Formula  Symmetry  Case  Method  Remark  Result
tantalum disilicide  P6222  C at an interstitial site, lowest-energy site, C coordinated by 2 Si and 1 Ta  r²SCAN  rough, from a coarse k-mesh  trace of the relaxation volume tensor 11.7 Å³
cubic diamond (carbon)  -  B–Be complex (B_C–Be_C), ground-state structure at each charge state q  DD-r2SCAN  -  V_rel (q = -1, EF = VBM) 5.9 Å³; relaxation volume (charge state -1, electron reservoir at the CBM) 5.0 Å³; change in formation energy per unit tensile biaxial strain in the (001) plane for charge state -1 with the Fermi level at the valence band maximum -306 meV/%; lowest slope of formation energy vs. tensile strain among defect orientations, uniaxial stress along [110], charge -1, Fermi level at the valence band maximum -211 meV/%; formation energy change per unit tensile strain under [110] uniaxial stress, highest value over orientations, q = -1, EF at the valence band maximum -92 meV/%
zinc blende gallium(III) arsenide  F-43m  Cu–Si complex (Cu_Ga–Si_As), ground-state structure at each charge state q  DD-r2SCAN  the pair may not be bound  V_rel (q = -2, EF = VBM) -4.9 Å³; relaxation volume (charge state -2, electron reservoir at the CBM) -41.4 Å³; change in formation energy per unit tensile biaxial strain in the (001) plane for charge state -2 with the Fermi level at the valence band maximum 26 meV/%; lowest slope of formation energy vs. tensile strain among defect orientations, uniaxial stress along [110], charge -2, Fermi level at the valence band maximum -11 meV/%; formation energy change per unit tensile strain under [110] uniaxial stress, highest value over orientations, q = -2, EF at the valence band maximum 36 meV/%
bcc elemental iron  -  substitutional Mg  GGA-PBEsol  the same calculation in RPBE missed its lab check  trace of the relaxation volume tensor 3.4 Å³; dE_f/dε for biaxial strain in the (110) plane, tension positive -58 meV/%; ∂E_form/∂ε for [100] uniaxial loading with free lateral relaxation, tensile strain positive -14 meV/%
zinc blende ZnS  F-43m  substitutional Mn on the Zn site, ground-state structure at each charge state q  DD-r2SCAN  not checked against measurements  relaxation volume in charge state 0 5.2 Å³; rate of change of formation energy with (001) in-plane biaxial tensile strain at charge 0 -21 meV/%; strain derivative of the defect formation energy under uniaxial tension along [110], charge state 0 -11 meV/%
titanium trialuminide  I4/mmm  C–vacancy complex (C_i–Vac_Al), vacant Al 2b site, D0_22 (TiAl3-type) lattice  r²SCAN  another form has nearly the same energy  relaxation volume in a 256-site supercell 3.0 Å³; nearest defect atom–Ti distance 2.00 angstrom; C defect to vacant-site-center distance 1.88 angstrom; Q_Bader(C), defect atom -2.66 e
beta-Ga2O3  C2/m  Li on Ga's site next to Si on Ga's site, in its lowest form at each charge  r²SCAN  not checked against measurements  V_rel (q = -1, EF = VBM) -1.7 Å³; relaxation volume (charge state -1, electron reservoir at the CBM) -9.0 Å³; change in formation energy per unit tensile biaxial strain in the (001) plane for charge state -1 with the Fermi level at the valence band maximum 11 meV/%; formation energy strain slope, uniaxial tension ∥ [100], q = -1, EF − E_VBM = 0 -8 meV/%
monoclinic zirconium oxide  P21/c  Sc–Ta complex (Sc_Zr–Ta_Zr), ground-state structure at each charge state q  r²SCAN  not checked against measurements  V_rel (q = -1, EF = VBM) -2.2 Å³; relaxation volume (charge state -1, electron reservoir at the CBM) -2.3 Å³
tetragonal germanium oxide  -  Al–Ga complex (Al_Ge–Ga_Ge), ground-state structure at each charge state q  HSEsol  the pair may not be bound; not checked against measurements  V_rel (q = -2, EF = VBM) 3.7 Å³; relaxation volume (charge state -2, electron reservoir at the CBM) -12.9 Å³; change in formation energy per unit tensile biaxial strain in the (001) plane for charge state -2 with the Fermi level at the valence band maximum -87 meV/%; formation energy strain slope, uniaxial tension ∥ [100], q = -2, EF − E_VBM = 0 -23 meV/%
α-quartz silicon dioxide  P3221  B–Li complex (B_Si–Li_i), ground-state structure at each charge state q  r²SCAN  not checked against measurements  relaxation volume in charge state 0 -8.8 Å³; rate of change of formation energy with (001) in-plane biaxial tensile strain at charge 0 22 meV/%; strain derivative of the defect formation energy for uniaxial stress along [100] (tensile strain positive), charge state 0, minimum over defect orientations -3 meV/%; strain derivative of the defect formation energy for uniaxial stress along [100] (tensile strain positive), charge state 0, maximum over defect orientations 15 meV/%
zinc blende cadmium(II) telluride  -  substitutional Zn on the Cd site, ground-state structure at each charge state q  DD-r2SCAN  not checked against measurements  relaxation volume in charge state 0 -14.3 Å³; rate of change of formation energy with (001) in-plane biaxial tensile strain at charge 0 25 meV/%; strain derivative of the defect formation energy under uniaxial tension along [110], charge state 0 12 meV/%
monoclinic hafnium dioxide  P21/c  Ca–Li complex (Ca_Hf–Li_i), ground-state structure at each charge state q  r²SCAN  not checked against measurements  V_rel (q = -1, EF = VBM) 10.1 Å³; relaxation volume (charge state -1, electron reservoir at the CBM) 9.3 Å³; change in formation energy per unit tensile biaxial strain in the (001) plane for charge state -1 with the Fermi level at the valence band maximum -174 meV/%; formation energy strain slope, uniaxial tension ∥ [100], q = -1, EF − E_VBM = 0 -122 meV/%